{"formula": "Mg2SSe", "sg": "P4/mmm", "case": "+0.75% uniaxial strain along [110]", "xc": "DFT (PBEsol)", "mean transverse strain [%]": -0.158}
{"formula": "CsBaI3", "sg": "Pm-3m", "xc": "PET-OMat-S (machine-learned potential)", "volume [Å³ per atom]": 62.6}